elementary step cyclo[C(CH2CH)CH(O)CHCHCHCH]* + O* -> cyclo[C(CHCH)CH(O)CHCHCHCH]* + OH* on the Ru(10-11) surface
functional: optB88-vdW//rev-vdW-DF2
remark: not checked against measurements
reaction energy for separately adsorbed reactants and products: 0.09 eV